With HSE06 on r2SCAN+rVV10 geometries, we obtain for a vacuum-separated HfO2 (001) slab containing 4 cation planes and constructed from the non-centrosymmetric orthorhombic structure (space group Pca2_1) (polarization along the c axis, (1×2) surface cell, 1 O²⁻ added to the positive side and 1 removed from the negative side per 52 Å²) (remark: not checked against measurements; it may have no barrier to the lower form; only metastable; the k-mesh can miss a band edge) an electron affinity (from the bulk band edge, polarization's positive face) of 1.84 eV and an electron affinity (from the bulk band edge, polarization's negative face) of 2.74 eV.
With DFT-r2SCAN, we obtain for P on Si's site next to Sn on Si's site in α-quartz SiO2 in P3221 (net spin 1 μB at charge 0 and 0 μB at charge -1, in a metastable form at charge -1) (remark: such barriers missed their lab check, and real ones can be far lower) a classical capture barrier from the configuration-coordinate curves (electron capture at charge 0) of 0.12 eV, a Marcus capture barrier (electron capture at charge 0) of 0.10 eV, a classical capture barrier from the configuration-coordinate curves (hole capture at charge -1) of 2.44 eV and a Marcus capture barrier (hole capture at charge -1) of 1.46 eV.
Calculations on HCHO adsorbed on Ru(0001) precovered with 1.3 dmpd per nm² (1.59 nm² cell, dmpd: 2,4-dimethylpentadienyl) with RPBE//rev-vdW-DF2 (remark: the same calculation in rev-vdW-DF2 missed its lab check on clean surfaces) yield an adsorption energy (negative if bound) of -0.61 eV.